Compound	Symmetry	Functional	Remark	Total magnetic moment per atom [μB per atom]
Ba4Fe2O7	P4/mmm	r²SCAN+U	-	0.00
tetragonal ThOsI	P4/nmm, #129	r²SCAN+rVV10	the magnetic order is undecided	0.04
triclinic NbS₂I₂	P1̄, #2	HSEsol	-	0.00
tetragonal Cs₂CaSnPo₄	I4̄2m, #121	r²SCAN+rVV10	-	0.00
Ta3Ni2Si	Fd-3m	r²SCAN+rVV10	-	0.00
tetragonal AuIn₂	I4/mcm, #140	r2SCAN	-	0.00
cubic Mg₂NiIr	Fm3̄m, #225	r2SCAN	-	0.00
orthorhombic Ba₂Cu₂NiS₄	Fddd, #70	r²SCAN+rVV10	the magnetic order is undecided	0.13
orthorhombic TiAsTe	Immm, #71	r2SCAN	-	0.00
rhombohedral Rb₃Au₃P₂	R3̄m, #166	PBE	-	0.00
monoclinic Li₈B₂O₇	P2, #3	r2SCAN	-	0.00
Cs₂NaMoCl₆ double perovskite	-	r²SCAN+rVV10	-	0.00
hexagonal CaCo₄B	P6/mmm, #191	r2SCAN	-	0.00
tetragonal TlCo₄S₄	I4/m, #87	r2SCAN	-	0.00
ThMn2GeC	Cmcm	r2SCAN	-	0.00
ZrOSe	P213	r2SCAN	-	0.00